Computed values

- AgGa2AsSe2 (space group I-4m2): DFT (r2SCAN) lattice contribution to the thermal conductivity at 300 K, maximized over direction (Boltzmann equation, r2SCAN functional) 2.44 W/mK
- TbSCl (space group P21/c), temperature: 300: r2SCAN+rVV10 lattice contribution to the thermal conductivity at 300 K, maximized over direction (Boltzmann equation, r2SCAN functional) 3.27 W/mK, direction-averaged phonon thermal conductivity of the isotopically pure crystal at 300 K from the Boltzmann transport equation with r2SCAN 2.83 W/mK, fractional four-phonon contribution to the inverse lifetime of heat-carrying phonons at 300 K from Boltzmann transport theory at the r2SCAN level 10.0 %, mean free path above which phonons carry half of the heat at 300 K (Boltzmann transport, r²SCAN) 18.1 nm, r2SCAN phonon thermal conductivity in the a direction at 300 K from Boltzmann transport theory 2.09 W/mK, κ_lat,b (300 K, BTE, r2SCAN) 3.12 W/mK
- BiS3Sb (space group Pnma, no. 62): r2SCAN+rVV10 lattice contribution to the thermal conductivity at 300 K, maximized over direction (Boltzmann equation, r2SCAN functional) 3.10 W/mK
- AlCdCuTe3 (space group C222_1, no. 20), temperature: 300: DFT (r2SCAN) lattice contribution to the thermal conductivity at 300 K, maximized over direction (Boltzmann equation, r2SCAN functional) 4.90 W/mK, direction-averaged phonon thermal conductivity of the isotopically pure crystal at 300 K from the Boltzmann transport equation with r2SCAN 4.37 W/mK, fractional four-phonon contribution to the inverse lifetime of heat-carrying phonons at 300 K from Boltzmann transport theory at the r2SCAN level 15.9 %, mean free path above which phonons carry half of the heat at 300 K (Boltzmann transport, r²SCAN) 125.2 nm, r2SCAN phonon thermal conductivity in the a direction at 300 K from Boltzmann transport theory 3.43 W/mK, κ_lat,b (300 K, BTE, r2SCAN) 4.62 W/mK
- LuTa3O9 (space group P21/m): DFT (r2SCAN) lattice contribution to the thermal conductivity at 300 K, maximized over direction (Boltzmann equation, r2SCAN functional) 7.73 W/mK
- double perovskite barium zinc tungstate: DFT (r2SCAN) lattice contribution to the thermal conductivity at 300 K, maximized over direction (Boltzmann equation, r2SCAN functional) 4.53 W/mK
- BCuS2 (space group I-42d, no. 122): DFT (r2SCAN) lattice contribution to the thermal conductivity at 300 K, maximized over direction (Boltzmann equation, r2SCAN functional) 12.80 W/mK
- CdBe3Se4 (space group R3m): DFT (r2SCAN) lattice contribution to the thermal conductivity at 300 K, maximized over direction (Boltzmann equation, r2SCAN functional) 13.55 W/mK
- Er3Te2Tl (space group C2/m, no. 12), temperature: 300: r2SCAN+rVV10 (remark: without scattering by electrons; metallic, and in good metals electrons carry most of the heat; the lattice part leaves out scattering by electrons, so may be too high) lattice contribution to the thermal conductivity at 300 K, maximized over direction (Boltzmann equation, r2SCAN functional) 8.61 W/mK, direction-averaged phonon thermal conductivity of the isotopically pure crystal at 300 K from the Boltzmann transport equation with r2SCAN 6.99 W/mK, r2SCAN phonon thermal conductivity in the a direction at 300 K from Boltzmann transport theory 7.90 W/mK, κ_lat,b (300 K, BTE, r2SCAN) 5.77 W/mK, lattice contribution to the c-axis thermal conductivity at 300 K from Boltzmann transport theory at the r2SCAN level 7.78 W/mK
- As4Ga4HgS (space group R3m, no. 160): DFT (r2SCAN) lattice contribution to the thermal conductivity at 300 K, maximized over direction (Boltzmann equation, r2SCAN functional) 8.05 W/mK
- BaSr3O4 (space group Pm-3m): DFT (r2SCAN) lattice contribution to the thermal conductivity at 300 K, maximized over direction (Boltzmann equation, r2SCAN functional) 4.03 W/mK
- BaN2Th (space group P6_3/mmc, no. 194): DFT (r2SCAN) lattice contribution to the thermal conductivity at 300 K, maximized over direction (Boltzmann equation, r2SCAN functional) 4.73 W/mK